Simulation summary

[DFT (r2SCAN)] 4H-SiC (P63mc), Ru on Si's site, on the 2b site with 4 C neighbours at a mean 1.89 Å: nearest-neighbor Ru-C distance (charge state -1) = 2.02 Å, Ru off-site displacement, q = -1 = 0.03 Å